| Formula | Space group | Case | Functional | Mean density of states in a window of roughly ±0.2 eV centred on E_F [states/eV per atom] | ΔE vs. the undeformed cell [meV atom⁻¹] | Average in-plane stress (tensile positive) [GPa] |
|---|---|---|---|---|---|---|
| TiNb2N3 | #71 | +1.5% biaxial strain in the (100) plane | DFT (PBEsol) | 0.437 | 7.809 | 8.203 |